Simulation summary

[PBEsol ΔSCF on HSE06 geometries] amorphous Al2O3 on an amorphous InGa3Zn2O8 substrate, Al atom (bonded to 5 O at 1.78 to 2.02 Å; 4.0 Å from the defect's centre; 0.1 Å into the amorphous InGa3Zn2O8 from the interface) at an O vacancy with added S (charge +6; 0.3 Å into the amorphous InGa3Zn2O8 from the interface) in a stack (remark: atoms' shifts narrowly missed their lab check; one small model of the interface; includes a wider rearrangement of the stack; an unsure alignment; atoms move off their sites; the passivant doesn't stay bonded at the defect; the frozen core made Al's shifts 12% off in test molecules; includes this model's interface dipole): Al 2p chemical shift from the average binding energy in the bulk-like region of the amorphous Al2O3 in the absence of the defect = 0.52 eV, initial-state component of the Al 2p binding-energy shift, referenced to the average peak position inside the pristine a-Al2O3 = 0.75 eV, Al 2p final-state shift, referenced to the mean peak position in the interior of the pristine amorphous Al2O3 = -0.23 eV
[r2SCAN ΔSCF on HSE06 geometries] (001)Si/Al2O3 structure, Al atom (bonded to 5 O at 1.77 to 2.04 Å; 2.6 Å from the defect's centre; 2.0 Å into the amorphous Al2O3 from the interface) at an O vacancy with added 2 H (charge 0; 0.2 Å into the Si from the interface) in a stack (remark: atoms' shifts narrowly missed their lab check; one small model of the interface; includes a wider rearrangement of the stack; the frozen core made Al's shifts 12% off in test molecules): change in the same atom's Al 2p binding energy on introducing the defect = 0.08 eV
[HSE06 ΔSCF on r2SCAN geometries] rhombohedral LAO, Al monovacancy next to substitutional F on the O site (V_Al–F_O), charge -2, atom: Al with 5 O at 1.83 to 1.90 Å and 1 F at 1.87 Å, 1.9 Å from the defect (remark: such values missed their lab check, which had only other elements): Al 2p core-level shift relative to the perfect crystal = 0.12 eV
[r2SCAN ΔSCF on HSE06 geometries] Al2O3 on GaN(0001), Al atom (bonded to 4 O at 1.76 to 1.84 Å; 3.2 Å from the defect's centre; 4.8 Å into the amorphous Al2O3 from the interface at the Ga face (0001) of GaN) at interstitial H (charge +1; 2.6 Å into the amorphous Al2O3 from the interface at the Ga face (0001) of GaN) in a stack (remark: atoms' shifts narrowly missed their lab check; one small model of the interface; the glass has partly ordered; the frozen core made Al's shifts 12% off in test molecules): change in the same atom's Al 2p binding energy on introducing the defect = 0.31 eV
[PBEsol ΔSCF on r2SCAN geometries] α-Al2O3 (space group R-3c), F on O's site next to Hf on Al's site, charge -2, atom: Al with 1 F at 1.82 Å and 5 O at 1.96 to 2.10 Å, 1.8 Å from the defect (remark: such values missed their lab check, which had only other elements): Al 2p core-level shift relative to the perfect crystal = -1.84 eV
[r2SCAN ΔSCF on HSE06 geometries] amorphous Al2O3 on an amorphous InGaZnO4 substrate, Al atom (bonded to 4 O at 1.69 to 1.82 Å; 2.8 Å from the defect's centre; 4.0 Å into the amorphous Al2O3 from the interface) at an O vacancy with added N (charge +4; spin moment 1 μB; 1.5 Å into the amorphous Al2O3 from the interface) in a stack (remark: atoms' shifts narrowly missed their lab check; one small model of the interface; the mean of any spin-split line; includes a wider rearrangement of the stack; an unsure alignment; atoms move off their sites; the frozen core made Al's shifts 12% off in test molecules): Al 2p chemical shift from the average binding energy in the bulk-like region of the amorphous Al2O3 in the absence of the defect = 0.57 eV